First-principles data

| Compound | System | Theory | Remark | Lower principal strain of the bottom electrode to fit the film (positive if tensile) [%] | Higher principal strain of the bottom electrode to fit the film (positive if tensile) [%] | Lower principal strain of the top electrode to fit the film (positive if tensile) [%] | Higher principal strain of the top electrode to fit the film (positive if tensile) [%] |
|---|---|---|---|---|---|---|---|
| shorted capacitor of wurtzite Al0.67Sc0.33N (0001) on Pt(111) and under W-ended WN(0001) | 8 cation planes thick, ordered alloy with zigzag chains of the rarer cation, fcc Pt and NiAs-type WN strained to fit the film, abrupt single-domain model | r²SCAN+rVV10 | not checked against measurements | 1.3 | 1.8 | -0.3 | 0.2 |